amorphous InGaZnO4 of low density (4.75 g/cm³), O atom (neighbours Ga at 1.76 Å (which has 4 O), Zn at 1.96 Å (3 O), Zn at 1.97 Å (3 O); 2.61 Å from the defect) at an O vacancy holding two H (charge 0; as two H on metals; the missing O was bonded to 1 In and 3 Zn; nearest metals Zn at 1.9 Å, In at 2.0 Å, Zn at 2.1 Å, Zn at 2.9 Å and Zn at 3.1 Å) by r2SCAN (remark: such values missed their lab check; a learned potential made the glass) => ¹⁷O QCC (C_Q) -3.50 MHz, quadrupolar asymmetry parameter ηQ 0.53